orthorhombic IrRhAl (Pmmm, orthorhombic) | AM05 | mean magnitude of the group velocity on the Fermi surface: 3.982 10⁵ m/s
trigonal NiZnGa2 (P-3m1, trigonal), pressurized to 2 GPa | PBEsol | wavenumber of the lowest-lying optical phonon at the Brillouin zone centre (negative if imaginary): 131.2 1/cm
monoclinic Ge2Si4C (Cm, monoclinic), biaxial ε_∥ = -2%, (010) plane | r2SCAN | electronic DOS in a window of about ±0.4 eV centered on the Fermi energy: 0.056 states/eV per atom
monoclinic Ir2Au2Ga3Al3 (Pm, monoclinic) | r2SCAN | electronic DOS in a window of about ±0.2 eV centered on the Fermi energy: 0.191 states/eV per atom